CsSnI2Cl (space group Pmc2_1) / G0W0@r2SCAN (with r2SCAN's spin-orbit coupling added) / calculated least direct gap by G0W0 with spin-orbit coupling: 1.77 eV / calculated excess of the least direct gap over the band gap by G0W0 with spin-orbit coupling: 0.00 eV
MgGeN2 (magnesium germanium nitride) (space group I-42d), temperature: 300 / Boltzmann equation in r2SCAN+rVV10 / mean lattice thermal conductivity in r2SCAN with dispersion forces at 300 K: 68.7 W/(m K) / lattice thermal conductivity in its worst direction at 300 K by the Boltzmann equation in r2SCAN: 66.83 W/(m K) / ratio of the best direction's lattice thermal conductivity to the worst's at 300 K by the Boltzmann equation in r2SCAN: 1.09 / mean width of the phonons, as a share of their frequency, at 300 K by the Boltzmann equation in r2SCAN: 0.4 % / share of the lattice thermal conductivity that is tunnelling between modes at 300 K by the Boltzmann equation in r2SCAN: 1 %